First-principles data

1. amorphous InGaZnO4, Zn atom (bonded to 4 O; to 5 O without the defect; 2.31 Å from the defect) at an O vacancy (charge 0; the missing O was bonded to 1 In, 1 Ga and 2 Zn; nearest metals Ga at 1.7 Å, Zn at 1.8 Å, Zn at 2.3 Å, In at 2.4 Å and Zn at 3.2 Å): LAK on r²SCAN geometries (remark: such values missed their lab check; a learned potential made the glass) zinc-67 quadrupolar coupling C_Q -34.5 MHz